First-principles data

When neutral antimony on the tellurium site (3-fold site) in rhombohedral BiSb₂Te₄ (R-3m) (28-atom supercell, referenced to the pure elements) is calculated with r2SCAN (remark: doubtful: it includes the strain energy of another functional's geometry), the defect formation energy is -0.1 eV.

We ran LDA on a neutral selenium monovacancy (site 2 of 4) in hexagonal ordered Ga₀.₇₅Al₀.₂₅Se (P6₃mc) (48-atom supercell, referenced to the pure elements) (remark: doubtful: it includes the strain energy of another functional's geometry) and found that its defect formation energy is 3.4 eV.

When neutral iron on the aluminum site in rhombohedral AlFe₃Y₂ (R-3m) (24-atom supercell, referenced to the pure elements) is calculated with PBEsol, the defect formation energy is 0.6 eV.

When a neutral In-on-Al antisite in In3AlAs4 (P3m1) (32-atom cell, from the pure elements) is calculated with r2SCAN+rVV10, the defect formation energy is 0.3 eV.

When neutral platinum on the silicon site (site 1 of 3) in tetragonal Ni₃PtY₂Si₄ (P-4m2) (30-atom supercell, referenced to the pure elements) is calculated with MACE-MPA-0 (machine-learned potential), the defect formation energy is 0.5 eV.

When neutral interstitial oxygen in sodalite-type zinc(II) oxide (24-atom supercell, Zn-rich conditions) is calculated with PET-OMat-S (machine-learned potential), the defect formation energy is 4.1 eV.

We ran LDA on a neutral Ga vacancy (site 3 of 4) in InGa4As4Sb (Cm) (30-atom cell, from the pure elements) and found that its defect formation energy is 3.0 eV.

When a neutral nickel monovacancy (4-fold site) in orthorhombic Ni₃ScB₂ (Imma) (36-atom supercell, referenced to the pure elements) is calculated with HSE06 (remark: doubtful: it includes the strain energy of another functional's geometry), the defect formation energy is 2.5 eV.

When a neutral Li vacancy (next to 3 Sb) in Li6AsSb (P-6m2) (24-atom cell, from the pure elements) is calculated with r2SCAN (remark: doubtful: it includes the strain energy of another functional's geometry), the defect formation energy is 1.6 eV.

We ran OFR2 on neutral interstitial gallium in rhombohedral Al₄GaIn₂As₇ (R3m) (42-atom supercell, referenced to the pure elements) (remark: doubtful: it includes the strain energy of another functional's geometry) and found that its defect formation energy is 2.7 eV.

We ran PET-OMat-S (machine-learned potential) on a neutral Cd vacancy (site 3 of 5) in Cd5Hg2S6Se (Imm2) (28-atom cell, from the pure elements) and found that its defect formation energy is 3.9 eV.

When a neutral In-on-Pd antisite (next to 6 In and 3 U) in UPdIn (P31m) (27-atom cell, from the pure elements) is calculated with HSE06 (remark: doubtful: it includes the strain energy of another functional's geometry), the defect formation energy is 1.7 eV.

When a neutral silicon monovacancy (next to 2 Ge and 2 Si) in tetragonal ordered Ge₀.₃₇₅Si₀.₆₂₅ (P-4m2) (32-atom supercell, Ge-rich conditions) is calculated with PBEsol, the defect formation energy is 2.9 eV.

We ran SevenNet-l3i5 (machine-learned potential) on neutral interstitial platinum in rhombohedral Pt₂CoIrLa₆ (R3) (30-atom supercell, referenced to the pure elements) and found that its defect formation energy is -2.1 eV.

When a neutral lithium interstitial defect in trigonal MnBaS₂O₈ (P321) (36-atom supercell, referenced to the pure elements) is calculated with HSE06 (remark: doubtful: it includes the strain energy of another functional's geometry), the defect formation energy is 1.7 eV.

When a neutral rubidium monovacancy in orthorhombic ordered Cs₀.₅Rb₀.₅S (Imm2) (32-atom supercell, referenced to the pure elements) is calculated with r2SCAN+rVV10, the defect formation energy is 2.9 eV.

We ran MACE-MPA-0 (machine-learned potential) on a neutral Al-on-Ag antisite in LiAgAl2S4 (I-42m) (40-atom cell, from the pure elements) and found that its defect formation energy is 0.5 eV.

When a neutral tantalum monovacancy (next to 14 Ta) in rhombohedral MoTa₇ (R-3m) (32-atom supercell, Mo-rich conditions) is calculated with GAM (remark: doubtful: it includes the strain energy of another functional's geometry), the defect formation energy is 5.0 eV.

We ran r2SCAN+SOC on a neutral zirconium monovacancy (8-fold site) in hexagonal Sn₃Zr₅C (P6₃/mcm) (36-atom supercell, referenced to the pure elements) (remark: doubtful: it includes the strain energy of another functional's geometry) and found that its defect formation energy is 1.8 eV.

When a neutral oxygen monovacancy (next to 2 Bi and 1 Pt) in monoclinic Bi₂PtNiO₈ (P2/m) (24-atom supercell, referenced to the pure elements) is calculated with r2SCAN, the defect formation energy is 2.2 eV.

We ran HSE06 on a neutral phosphorus monovacancy (site 2 of 3) in monoclinic AlIn₅P₃Sb₃ (Cm) (36-atom supercell, referenced to the pure elements) (remark: doubtful: it includes the strain energy of another functional's geometry) and found that its defect formation energy is 2.4 eV.

When a neutral sulfur monovacancy in orthorhombic ordered MgS₀.₂₅Te₀.₇₅ (Pmm2) (32-atom supercell, referenced to the pure elements) is calculated with r2SCAN+D3(BJ)-ATM (remark: doubtful: it includes the strain energy of another functional's geometry), the defect formation energy is 5.0 eV.

When a neutral cobalt monovacancy (next to 12 Co) in rhombohedral Co₃Fe (R-3m) (36-atom supercell, Fe-rich conditions) is calculated with PET-OMat-S (machine-learned potential), the defect formation energy is 1.9 eV.

We ran LDA on neutral interstitial magnesium in monoclinic Al₄Mg₈Ca (C2/m) (26-atom supercell, referenced to the pure elements) (remark: doubtful: it includes the strain energy of another functional's geometry) and found that its defect formation energy is 1.5 eV.

We ran rev-vdW-DF2 on a neutral Te vacancy (site 2 of 2) in Sc6Si2Te3Se (P-1) (36-atom cell, from the pure elements) (remark: doubtful: it includes the strain energy of another functional's geometry) and found that its defect formation energy is 3.6 eV.

When a neutral rhodium monovacancy in tetragonal RhIr₂Cr (P4/mmm) (32-atom supercell, referenced to the pure elements) is calculated with r2SCAN, the defect formation energy is 2.8 eV.

When a neutral oxygen monovacancy (site 2 of 3) in monoclinic NbAl₂KO₆ (C2/c) (40-atom supercell, referenced to the pure elements) is calculated with HSE06 (remark: doubtful: it includes the strain energy of another functional's geometry), the defect formation energy is 6.5 eV.

When a neutral nitrogen interstitial defect in tetragonal CuNiCaSi₂ (I-4m2) (25-atom supercell, referenced to the pure elements) is calculated with SevenNet-0 (machine-learned potential), the defect formation energy is -0.4 eV.

When a neutral nickel monovacancy (4-fold site) in tetragonal Ni₇HfAs₂ (I4/mmm) (50-atom supercell, referenced to the pure elements) is calculated with MACE-MPA-0 (machine-learned potential), the defect formation energy is 0.2 eV.

We ran MACE-MPA-0 (machine-learned potential) on neutral vanadium on the molybdenum site in cubic MoV₂ (Fd-3m) (24-atom supercell, Mo-rich conditions) and found that its defect formation energy is 0.5 eV.

When a neutral Al vacancy (14-fold site) in Rh2CoAl3 (P4/mmm) (24-atom cell, from the pure elements) is calculated with PET-OMat-S (machine-learned potential), the defect formation energy is 2.8 eV.

When neutral silver on the gallium site (site 1 of 2) in tetragonal SnGa₃Ag₁₂ (P4/mmm) (32-atom supercell, referenced to the pure elements) is calculated with r2SCAN (remark: doubtful), the defect formation energy is -0.2 eV.